Calculated properties

Ag (Fm-3m)
functional: PBEsol
mean Fermi velocity: 14.17 10⁵ m/s
Drude plasma energy (mean over directions): 9.208 eV
resistivity times mean free path, ρλ (mean over directions): 8.333 10⁻¹⁶ Ω m²
experimental value: plasma energy 9.01 eV

Mo (P63/mmc)
functional: PBE
remark: doubtful
mean Fermi velocity: 5.028 10⁵ m/s

NTa (P6_3mc)
functional: PBE
remark: doubtful
mean Fermi velocity: 3.100 10⁵ m/s

WC-type NV
functional: PBEsol
mean Fermi velocity: 2.524 10⁵ m/s
energy relative to the rocksalt structure: -206.2 meV/atom

AgCu2In (P4/mmm)
functional: WC
remark: doubtful
mean Fermi velocity: 11.44 10⁵ m/s

Mg2PdZn (P4/mmm), uniaxial strain ∥ [110]: -3%, transverse dimensions constant
functional: PBEsol
remark: doubtful
mean Fermi velocity: 9.380 10⁵ m/s
energy relative to the unstrained cell: 8.241 meV/atom

Ti2SiSn (Pmmm)
functional: WC
remark: doubtful
mean Fermi velocity: 3.473 10⁵ m/s

GaInNSb (R3m)
functional: PBE
remark: doubtful
mean Fermi velocity: 4.633 10⁵ m/s

MnS (P6_3/mmc)
functional: LDA
mean Fermi velocity: 2.583 10⁵ m/s
largest spin moment on one atom: 3.632 μB
experimental value: MnS (α, Fm-3m): ordered moment 5 μB (for Mn, low temperature, neutron diffraction)

BiIn3 (Fm-3m)
functional: RPBE
remark: doubtful
mean Fermi velocity: 9.714 10⁵ m/s

B2 AlIr (Pm-3m)
functional: optB88-vdW
mean Fermi velocity: 3.738 10⁵ m/s

bcc Au
functional: PBEsol
mean Fermi velocity: 14.02 10⁵ m/s
elastic constant C11: 165.5 GPa
elastic constant C12: 175.4 GPa
elastic constant C44: 71.47 GPa

B32 InLi
functional: PBE+D3(BJ)
mean Fermi velocity: 6.184 10⁵ m/s

B2 HfCo (Pm-3m)
functional: PBE
mean Fermi velocity: 4.003 10⁵ m/s
largest spin moment on one atom: 1.030 μB

CSiSnTa (Pmm2)
functional: r2SCAN
mean Fermi velocity: 4.025 10⁵ m/s

In2NP (P-6m2)
functional: optB88-vdW
mean Fermi velocity: 2.266 10⁵ m/s

CGePbSn (P3m1), +3% (0001) biaxial strain
functional: PBE
remark: doubtful
mean Fermi velocity: 3.446 10⁵ m/s

TaC (P63/mmc)
functional: PBE
remark: doubtful
mean Fermi velocity: 6.003 10⁵ m/s

SnSiGe2 (Pmm2)
functional: PBEsol
mean Fermi velocity: 10.38 10⁵ m/s

Ag2PdSn (P3m1), lattice fixed to that of Ag2CuSn
functional: LDA
remark: doubtful
mean Fermi velocity: 8.195 10⁵ m/s

CaMgSn2 (P4/mmm)
functional: PBEsol
remark: doubtful
mean Fermi velocity: 7.046 10⁵ m/s

ordered Si0.5Sn0.5 (Pm-3m)
functional: r2SCAN
mean Fermi velocity: 14.08 10⁵ m/s
energy relative to the Cm structure: 556.1 meV/atom

awaruite (FeNi3)
functional: LDA
remark: doubtful
mean Fermi velocity: 2.686 10⁵ m/s

BiLiPtRh (F-43m), at 3 gigapascals
functional: PBE
mean Fermi velocity: 2.861 10⁵ m/s